Calculated properties

With r2SCAN+rVV10, we obtain for indium selenide (In₂Se) (space group P3̄m1) a DOS near EF (about ±0.2 eV) of 0.287 states/eV per atom and an average Fermi velocity of 8.443 10⁵ m/s.
Calculations on a sheet of Zr2TiMoSe8 (space group C2/m) (2 layers) with OFR2 yield a DOS near EF (about ±0.2 eV) of 0.522 states/eV per atom.